Task: estimate the a collision-limit estimate on ωB97M-V//PBE0-D3(BJ) result for the gas-phase reaction SMe → S + Me (remark: not checked against measurements).
Answer: common logarithm of an upper bound on the high-pressure-limit rate constant in s⁻¹ at 200 °C -18.3, common logarithm of an upper bound on the high-pressure-limit rate constant in s⁻¹ at 300 °C -12.2 and common logarithm of an upper bound on the high-pressure-limit rate constant in s⁻¹ at 400 °C -8.0

Task: estimate the HSE06 result for Br on O's site in α-Al2O3 (space group R-3c) (net spin 1 μB at charge 0 and 0 μB at charge -1) (remark: one charge is never the lowest (negative U); from an extrapolated curve; such barriers missed their lab check, and real ones can be far lower).
Answer: E_b,n (classical, CC diagram, q = 0 before capture) 0.09 eV and Marcus barrier for electron capture in charge state 0 0.10 eV

Task: estimate the LAK + Boltzmann transport result for Al-terminated D023 Al3Zr(101) with a flat, clean surface (cut with its top layer 0.49 Å above the next (Al) layer, termination variant 2, primitive surface cell) (remark: the same calculation in r2SCAN missed its lab check on pure metals).
Answer: diffuse scattering fraction 1 - p (0 for specular scattering) 0.552, direction-averaged (ρ − ρ_bulk)·d per surface of a thick film 26.44 μΩ cm nm, dρ/d(1/t) per surface in the thick-film limit, J ∥ [010] 7.23 μΩ cm nm, dρ/d(1/t) per surface in the thick-film limit, J ∥ [10-1] 45.88 μΩ cm nm, diffuse scattering fraction 1 - p before relaxation (0 for specular scattering) 0.530 and (ρ_film − ρ_0)·t/2 for a thick film with two identical, totally diffuse surfaces 47.87 μΩ cm nm

Task: estimate the r²SCAN result for an O atom (bonded to 2 In and 1 Ga; 2.54 Å from the defect) at interstitial H (charge -1; as a hydroxyl; nearest metals Ga at 2.5 Å, In at 2.6 Å, In at 2.7 Å, Ga at 2.8 Å and In at 3.1 Å) in amorphous InGaZnO_x (In/Ga/Zn molar ratio 4/1/1) (remark: such values missed their lab check; a learned potential made the glass; metals trap two of the electrons, and in HSE06 such forms are almost never as stable as charge +1; includes a lasting rearrangement of the glass).
Answer: ¹⁷O quadrupole coupling C_Q (eQV_zz/h) 5.49 MHz and quadrupolar asymmetry 0.28

Q: What does scalar-relativistic LDA give for a pair of neutral O and Kr atoms in vacuum (zero of energy at infinitely separated atoms, lowest electronic state obtained) (remark: not checked against measurements)?
A: The interatomic potential at 0.15 Å is 9600.7 eV, the interatomic potential at 0.2 Å is 5558.1 eV, the interatomic potential at 0.25 Å is 3582.8 eV, the interatomic potential at 0.3 Å is 2374.7 eV, the interatomic potential at 0.35 Å is 1617.9 eV and the interatomic potential at 0.4 Å is 1135.7 eV.

Q: What does GGA-PBEsol give for N at the coincidence interface of Ir(111) with bcc Ta(110) (1 solute per 0.77 nm², 6:5 surface unit cell match, twist angle 19.5°, Ta strain 0.8% and -1.3%) (remark: the same calculation in r2SCAN missed its lab check; an idealized interface, with no sites tried inside the Ta; the conductor would break within itself first)?
A: The Rice-Wang strengthening energy per solute atom (positive = strengthening, negative = embrittling), solute remaining on the Ir surface is 1.64 eV.

Task: estimate the r2SCAN+rVV10//rev-vdW-DF2 result for adsorbed Nb(CH3O)5 on Si-terminated NbSi2(10-12) (remark: the same calculation in rev-vdW-DF2 missed its lab check on binding energies).
Answer: adsorption free energy in the harmonic approximation at 200 °C and 10 Pa -1.01 eV, adsorption free energy in the harmonic approximation at 300 °C and 10 Pa -0.63 eV and adsorption free energy in the harmonic approximation at 400 °C and 10 Pa -0.26 eV

Task: estimate the r2SCAN+rVV10 result for initially clean Si(100)-p(2×2) with buckled dimers after adsorption of 1.7 HCl molecules per nm² (1.18 nm² surface cell).
Answer: ⟨q_Bader⟩, added Cl, CN_Si = 1 -0.78 e and ⟨d(Cl–Si)⟩ for added Cl bonded to 1 Si 2.074 Å

Q: What does r2SCAN on r2SCAN+rVV10 geometries give for one NH3 molecule in organosilica glass (SiCOH) with equimolar CH3 and Si (model composition Si22C22O33H66) (most favorable site in one cell, center to nearest glass atom 2.37 Å before insertion, shortest contact after insertion 2.27 Å for H–O) (remark: not checked against measurements; the glass is a bond-switching model)?
A: The incorporation energy E_inc (free-gas reference, negative means bound) is -0.22 eV.

Q: What does PBEsol (partly with r2SCAN force constants) + T-matrix and Boltzmann transport give for Ge on C's site in 4H-SiC (space group P63mc) (4H polytype, hexagonal (h) C site, charge +1, 1 unpaired electron, no free-carrier scattering, 1e20 defects/cm³, 300 K, relaxation-time approximation) (remark: the same calculation in r2SCAN missed its lab check on dopants that give free carriers; the defect's scattering is probably a little low; leaves out scattering by the defect's spin or reorientation; rough, as its electronic state depends on the k-points; sensitive to a small gap between the defect's levels)?
A: The 50% accumulation frequency of the lattice thermal conductivity is 2.3 THz and the MFP at the 50% point of the phonon thermal conductivity accumulation function is 1500 nm.

Task: estimate the r²SCAN result for an O atom (bonded to 1 In and 3 Zn; 3.34 Å from the defect) at an O vacancy holding one H (charge -1; as H on metal; the missing O was bonded to 4 Zn; nearest metals Zn at 1.5 Å, Zn at 1.7 Å, In at 2.1 Å, Zn at 2.7 Å and Zn at 3.3 Å) in amorphous In-Ga-Zn oxide (In:Ga:Zn = 1:1:4) (remark: such values missed their lab check; a learned potential made the glass; it may ionize in a larger cell; metals trap two of the electrons, and in HSE06 such forms are almost never as stable as charge +1).
Answer: ¹⁷O quadrupole coupling C_Q (eQV_zz/h) 2.94 MHz and quadrupolar asymmetry 0.62

Task: estimate the scalar-relativistic r2SCAN result for a pair of neutral Ne and Cs atoms in vacuum (lowest electronic state found, classical scattering, repulsive part of the potential, Cs projectile on a stationary Ne target, lab-frame energy) (remark: not checked against measurements).
Answer: S_n at 759 eV 628 eV Å², S_n at 2276 eV 1120 eV Å² and S_n at 7586 eV 1860 eV Å²

Task: estimate the r2SCAN+rVV10 result for a (Ga2Al)≡N• dangling bond near the Si3N4/polar Al0.25Ga0.75N interfaces (0.8 Å into the Al0.25Ga0.75N from interface 2, the N face, (000-1), of Al0.25Ga0.75N against Si3N4, total charge 0, reaction: N• + H2 → N-H + H) (remark: one path at one site in one model; the released atom ends up bonded, not free; not checked against measurements).
Answer: E_IS relative to neutral DB + H2(g) 0.00 eV, final-state energy, E_FS, with the bare neutral dangling bond and H2 in the gas phase as the energy zero -0.53 eV and reaction energy for infinitely separated reactants and products -0.19 eV

Q: What does ωB97X-V give for an intermediate in the gas-phase exchange of ligands between WOF4 and BH3 to give WH(O)F3 and BH2F (on the singlet surface, new bonds made with the old ones still present)?
A: The d(B–F) for the bond formed by the reaction is 1.47 Å and the MBO(B–F) for the bond formed during the reaction is 0.73.

Task: estimate the PBEsol ΔSCF on r2SCAN geometries result for a defect pair of the Ga self-interstitial and a B dopant on a Ga site in wurtzite gallium nitride (space group P6_3mc, No. 186) (charge +1, atom: Ga with 1 B at 1.93 Å and 3 N at 1.93 Å, 1.9 Å from the defect) (remark: such values missed their lab check, which had only other elements).
Answer: ΔBE(Ga 2p) vs. defect-free bulk 0.36 eV

Task: estimate the ωB97X-D3(BJ) result for gaseous GeMe(NH2)3 (name: triamino(methyl)germane).
Answer: Hirshfeld charge q(Ge) 0.50 e, methyl ligand Hirshfeld charge q(Me) -0.07 e, lowest net charge (Hirshfeld) on an individual amido ligand -0.15 e and maximum amido ligand charge (Hirshfeld) -0.13 e

Q: What does PBEsol ΔSCF on r2SCAN+rVV10 geometries give for an N atom (in C6H20N3Sn, which has no bond to the surface; bonded to 2 C and Sn) of reacted Sn(NMe2)4 (split into C6H20N3Sn (with H2 from the slab, with no bond to the surface) and C2H7N (with H from the slab, with no bond to the surface)) on TiN(111), with a full layer of O in the places of the next N, and H on one O in three (coverage 1.08 per nm²) (remark: not checked against measurements; an idealized termination; other products may be lower; the hole is probably overscreened in this small cell; a charge-transfer final state, so the main line may lie higher)?
A: The N 1s core-level shift (CLS) from N bonded to 2 C and one Sn in the isolated Sn(NMe2)4 molecule, aligned to the vacuum level by adding the adsorbate-free slab's work function is -1.24 eV.

Task: estimate the GGA-PBEsol result for TaN (space group P-6m2) (WC-type structure, in shear on (10-10) along [-12-10], other stresses relaxed) (remark: the same calculation in r2SCAN missed its lab check).
Answer: ideal shear strength (first maximum of the true stress) 43.0 GPa

Q: What does r²SCAN give for N_i migration in CuAl2 (copper dialuminide) (space group I4/mcm, No. 140) (top of the minimum-energy path for diffusion along [001], 5 Al in the first coordination shell of N)?
A: The closest N-Al contact is 1.88 Å, the distance from N to the nearest ideal Al lattice site is 1.68 Å and the N jump distance is 2.40 Å.

Task: estimate the HSE06 on r2SCAN geometries result for an In atom (bonded to 5 O and 1 H; to 5 O without the defect; 2.30 Å from the defect) at interstitial H (charge -1; as H on metal; nearest metals Zn at 1.6 Å, In at 2.3 Å, In at 2.6 Å, Ga at 3.4 Å and In at 3.6 Å) in amorphous In-Ga-Zn oxide (In:Ga:Zn = 2:2:1) (remark: such values missed their lab check, which had only other elements; a learned potential made the glass; usually not the lowest form at this charge).
Answer: ¹¹⁵In quadrupolar coupling constant C_Q -218 MHz

Q: What does LAK on r2SCAN geometries give for an In atom (bonded to 5 O; 3.30 Å from the defect) at interstitial H (charge +1; as a hydroxyl; nearest metals Zn at 2.5 Å, In at 2.7 Å, In at 2.8 Å, In at 3.2 Å and In at 3.2 Å) in amorphous InGaZnO_x (In/Ga/Zn molar ratio 2/1/1) (remark: such values missed their lab check, which had only other elements; a learned potential made the glass)?
A: The ¹¹⁵In quadrupolar coupling constant C_Q is 210 MHz.

Task: estimate the B2GP-PLYP-D3(BJ)//ωB97X-D3(BJ) result for the gas-phase dissociative ionization e⁻ + Pt(acac)2 → Pt(acac) + acac⁺ (rearranged) + 2 e⁻ (acac: acetylacetonato) (remark: not checked against measurements).
Answer: thermochemical threshold E_th(0 K) 13.35 eV

Task: estimate the ωB97M-V/SMD//B3LYP-D4 result for the aqueous cleavage of the Si-C bond of Si(OH)F2-CH3 (a cluster model of a low-k organosilicate) by HF (3 further explicit waters, etchant at 1 mol/L, associative path) (remark: this method missed its lab check).
Answer: E_elec(RC) rel. to isolated reactants -26.7 kJ/mol, ΔE_el(separated reactants → TS1, Si–F formation + 2 H transfers) 11.5 kJ/mol, ΔE_elec of the intermediate (adduct) vs. separated reactants -32.7 kJ/mol, E_elec of transition state TS2 (Si–C cleavage with 2-fold H transfer) relative to the sum of the isolated reactant energies 93.8 kJ/mol and relative electronic energy of the product complex (separated reactants set to zero) -115.8 kJ/mol

Q: What does transition-state theory on ωB97M-V//PBE0-D3(BJ) give for the gas-phase reaction SnH3(OEt) → SnH3(OH) + C2H4 (remark: not checked against measurements)?
A: The log10 k_uni (s⁻¹) in the high-pressure limit at 200 °C is -14.6, the log10 k_uni (s⁻¹) in the high-pressure limit at 300 °C is -9.6 and the log10 k_uni (s⁻¹) in the high-pressure limit at 400 °C is -6.0.

Task: estimate the r2SCAN+rVV10 result for Mo6 adsorbed on CH3-terminated α-cristobalite SiO2(101) (4.9 Si-CH3/nm²) (remark: this method missed its lab check; reactions weren't searched for, so a lower one may exist).
Answer: energy of the configuration with broken surface bonds relative to the lowest-energy intact one -0.85 eV

Task: estimate the r2SCAN+rVV10//rev-vdW-DF2 result for the dissociation step Mo(NH2)(HF)F2(ad) → Mo(NH2)F2(ad) + HF(ad) on β-Mo2N(001) with mixed Mo/N termination (remark: this method puts whole depositions too far uphill).
Answer: Δ_rE for separately adsorbed species -0.11 eV

Task: estimate the r2SCAN+rVV10 result for an isolated slab with 8 metal-atom layers built from bulk ferroelectric Pca21 ZrO2 in the (101) orientation (polar axis along c, 1×2 cell, F⁻ adsorption on the positive face and F-for-O substitution on the negative face, 3 of each per 74 Å² cell) (remark: not checked against measurements).
Answer: average bond length d_avg in cation layer 7 counted from the face on the positive side of the polarization 2.143 Å and average bond length d_avg in cation layer 8 counted from the face on the positive side of the polarization 2.049 Å

Task: estimate the r²SCAN result for a Br dopant on an O site in monoclinic hafnium oxide (3-coordinate O site, mean O–Hf bond length 2.08 Å, spin-only moments 0 μB (charge +1) and 1 μB (charge 0)) (remark: this method missed its lab check).
Answer: donor level (+1/0) above E_v 4.39 eV and donor ionization energy (+1/0) 0.19 eV

Task: estimate the r2SCAN-D4//ωB97X-D3(BJ) result for the gas-phase dissociative ionization e⁻ + Hf(NMe2)(OEt) → Hf(NMe2) + OEt⁺ (rearranged) + 2 e⁻ (remark: not checked against measurements).
Answer: thermochemical threshold E_th(0 K) 11.29 eV

Task: estimate the HSE06 result for N_Se in free-standing puckered monolayer GeSe (remark: such values missed their lab check).
Answer: donor level (+1/0) above E_v -0.05 eV, donor ionization energy (+1/0) 1.96 eV, position of the +1/0 defect transition level relative to E_vac -5.17 eV, acceptor ionization energy (0/-1) 0.52 eV, acceptor level (0/-1) below E_c 1.39 eV and position of the 0/-1 defect transition level relative to E_vac -4.59 eV

Task: estimate the ωB97M-V//PBE0-D3(BJ) result for the gas-phase reaction [NiCl2]2 → 2 NiCl2 (remark: not checked against measurements; spin-contaminated; a ground state's spin is unsure).
Answer: Δ_dissH(298 K) 129.8 kJ/mol, Gibbs free energy of reaction at 298 K and 1 bar 86 kJ/mol, Gibbs free energy of reaction at 500 K and 1 bar 55 kJ/mol and Gibbs free energy of reaction at 700 K and 1 bar 25 kJ/mol

Task: estimate the scalar-relativistic PBE0 result for an isolated pair of neutral C and Mn atoms (lowest electronic state found, head-on collision, by centre-of-mass energy) (remark: not checked against measurements).
Answer: minimum internuclear distance at a collision energy of 1 eV 1.222 Å, minimum internuclear distance at a collision energy of 3 eV 1.165 Å, minimum internuclear distance at a collision energy of 10 eV 1.045 Å, minimum internuclear distance at a collision energy of 30 eV 0.889 Å, minimum internuclear distance at a collision energy of 100 eV 0.698 Å and minimum internuclear distance at a collision energy of 300 eV 0.520 Å